First-principles data

- Y2MoO6 in P2/c, temperature: 300: DFT-r2SCAN r2SCAN-BTE phonon thermal conductivity at 300 K, maximised over all directions 4.75 W/(m K), directionally averaged lattice thermal conductivity κ_l at 300 K for a monoisotopic composition (Peierls–Boltzmann equation, r2SCAN) 3.88 W/(m K), four-phonon scattering rate of heat-carrying phonons normalized to their total rate at 300 K (Boltzmann equation, r2SCAN functional) 4.4 %, phonon mean free path at 50% cumulative lattice thermal conductivity at 300 K (BTE, r2SCAN) 25.4 nm, κ_lat along the a axis at 300 K from the phonon Boltzmann equation in r2SCAN 3.23 W/(m K), component of the lattice thermal conductivity tensor along b at 300 K (DFT-r2SCAN, BTE) 4.75 W/(m K)